ordered Li3Sb0.75As0.25 [Pm-3m, cubic]; HSE06 (remark: doubtful: it includes the strain energy of another functional's geometry); mixing energy relative to Li3Sb and Li3As in the Fm-3m structure 9.137 meV atom⁻¹